## Sn₅Te₆ (tin telluride) (space group C2/m, No. 12), P_Te defect (site 1 of 2), 1 of 18 replaced
DFT-LDA results
remark: doubtful: it includes the strain energy of another functional's geometry
substitution energy: 0.9 eV

## Sc₂SbTe(11-20) (space group R-3m, No. 166), 8.2 Å thin film
r²SCAN+SOC results
work function: 3.7 eV

## WSnS2Te2 (space group Cm), sheet, 1 layer
HSE12s results
density of states within about 0.2 eV of the Fermi level: 0.312 states/eV per atom

## Au₁₄ZnIn intermetallic (space group P4/mmm, No. 123), Bᵢ⁰ defect, 32-atom cell, chemical potentials of the pure elements
r2SCAN meta-GGA results
formation energy: 1.9 eV

## PdAuIn intermetallic (space group R-3m, No. 166), (11-20)-oriented surface, 6.6 Å thin film
DFT (PBEsol) results
surface energy: 0.9 J/m2

## MgMn₂Pd₅ intermetallic (space group C2/m, No. 12), Cd_Pd defect (next to 2 Mg, 4 Mn and 6 Pd), 1 of 20 replaced
DFT-LDA results
remark: doubtful: it includes the strain energy of another functional's geometry
substitution energy: 0.4 eV

## Sr₃PbTe₄ (strontium lead telluride) (space group P4/mmm, No. 123)
r²SCAN+rVV10 results
mean electron effective mass: 0.18 m_e

## GeSi₈C (space group R3m, No. 160), Ga_Si defect (site 1 of 8), 1 of 32 replaced
r2SCAN meta-GGA results
substitution energy: 0.6 eV

## IrWO4 (space group I41md)
vdW-DF-C09 results
density of states within about 0.4 eV of the Fermi level: 0.457 states/eV per atom

## MnIr₃ intermetallic (space group P6₃/mmc, No. 194)
PET-OMat-S (machine-learned potential) results
remark: not the ground state
elastic constant C44: 112.0 GPa
Poisson's ratio (Hill average): 0.237
longitudinal speed of sound in a polycrystal: 4.513 km/s
transverse speed of sound in a polycrystal: 2.650 km/s
elastic Debye temperature: 364.7 K

## TaCo6Ge6 (space group P6/mmm), (10-11) surface, 7.5 Å film
DFT (PBEsol) results
density of states within about 0.2 eV of the Fermi level: 0.750 states/eV per atom

## Na2AcYSe4 (space group P2/m), neutral Ac vacancy, 32-atom cell, from the pure elements
HSE06 hybrid DFT results
remark: doubtful: it includes the strain energy of another functional's geometry
formation energy: 9.5 eV